According to DFT-r2SCAN, Nb2 Ni1 Ru1 Sn2 (space group I-42d, No. 122) has a main component Vzz of the EFG tensor at Nb of 3.34 ×10²¹ V/m², a η of the EFG at Nb of 0.97, a modulus of the niobium nuclear quadrupole coupling e²Qq/h of 25.8 MHz, a highest ν_NQR(Nb) of 3.96 MHz, a main component Vzz of the EFG tensor at Ni of -0.62 ×10²¹ V/m² and a η of the EFG at Ni of 0.00. At the DFT-r2SCAN level, UFeSi (space group Pnma) shows a main component Vzz of the EFG tensor at Fe of 1.60 ×10²¹ V/m², a η of the EFG at Fe of 0.94, a main component Vzz of the EFG tensor at Si of 1.38 ×10²¹ V/m² and a η of the EFG at Si of 0.21. According to r2SCAN+U+rVV10, Br6 Co2 K1 Rb1 (space group C2/c, No. 15) has a main component Vzz of the EFG tensor at Rb of -2.31 ×10²¹ V/m², a η of the EFG at Rb of 0.98, a modulus of the rubidium nuclear quadrupole coupling e²Qq/h of 7.46 MHz, a highest ν_NQR(Rb) of 4.29 MHz, a main component Vzz of the EFG tensor at K of -0.63 ×10²¹ V/m² and a η of the EFG at K of 0.13. At the DFT-r2SCAN level, Ir4 Mg1 Ti1 Zn2 (space group P4/mmm, No. 123) shows a main component Vzz of the EFG tensor at Mg of 0.10 ×10²¹ V/m², a η of the EFG at Mg of 0.00, a modulus of the magnesium nuclear quadrupole coupling e²Qq/h of 0.461 MHz, a highest ν_NQR(Mg) of 0.138 MHz, a main component Vzz of the EFG tensor at Ti of -0.41 ×10²¹ V/m² and a η of the EFG at Ti of 0.00.